dissociation of adsorbed SiHBr3 into adsorbed SiHBr2 and Br on Mo(110) by harmonic transition-state theory on optB88-vdW//rev-vdW-DF2 (remark: the same calculation in rev-vdW-DF2 missed its lab check on barriers; it probably has a faster way to split) => log₁₀ of the forward rate constant k_f (s⁻¹) at 200 °C 12.6, log₁₀ of the forward rate constant k_f (s⁻¹) at 300 °C 12.6, log₁₀ of the forward rate constant k_f (s⁻¹) at 400 °C 12.6, lg(k_rev/s⁻¹) at 300 °C, site-normalised, unit coverages -9.1, log10 of the reactive sticking probability at 300 °C 0.0
reaction CH3C(C)CHCCH3* + O* → CH3C(C)CHCCH2* + OH* on the Ru(0001) surface by harmonic transition-state theory on r2SCAN+rVV10//rev-vdW-DF2 (remark: the same calculation in rev-vdW-DF2 missed its lab check on barriers) => log10(k_f/s⁻¹) at 200 °C, per site at unit coverages -2.1, log10(k_f/s⁻¹) at 300 °C, per site at unit coverages 0.6, log10(k_f/s⁻¹) at 400 °C, per site at unit coverages 2.5, lg(k_rev/s⁻¹) at 300 °C, site-normalised, unit coverages 4.5